DFT results

Ga32O47Te (C2) by B3LYP → theoretical band gap 2.75 eV
Mg26NiSe27 (magnesium nickel selenide) (Fm-3m) by B3LYP → theoretical band gap 2.53 eV
M'-LuTaO4 (P2/c) by r²SCANh → theoretical band gap 5.56 eV
Y4ThN4 (yttrium thorium nitride) (I4/m) by r²SCAN → theoretical band gap 0.00 eV